* Zr₃S₂Se₂Te₂ [P3m1], P3m1 configuration, 17% heteroatomic pairs: LDA (remark: doubtful: it includes the strain energy of another functional's geometry) total energy minus that of the P3m1 configuration in which 33% of pairs are unlike 4.117 meV per atom
* InAlBAs₃ [Pm], Pm configuration, 67% heteroatomic pairs: r2SCAN total energy minus that of the P3m1 configuration in which 33% of pairs are unlike -24.10 meV per atom
* FeCoRuGe [R3m]: LDA (remark: doubtful: it includes the strain energy of another functional's geometry) total energy minus that of the P3m1 configuration in which 33% of pairs are unlike -1.333 meV per atom
* LiGeBiSe₃ [P3m1], P3m1 configuration, 50% heteroatomic pairs: MS1 (remark: doubtful: it includes the strain energy of another functional's geometry) total energy minus that of the P3m1 configuration in which 33% of pairs are unlike -2.859 meV per atom
* Sn₃S₂Se₂Te₂ [P3̄m1], P3m1 configuration, 17% heteroatomic pairs: HSE06+D3(BJ) (remark: doubtful: it includes the strain energy of another functional's geometry) total energy minus that of the P3m1 configuration in which 33% of pairs are unlike -0.427 meV per atom
* Ga₃PAsSb [P3m1], P3m1 configuration, 17% heteroatomic pairs: r2SCAN total energy minus that of the P3m1 configuration in which 33% of pairs are unlike -1.353 meV per atom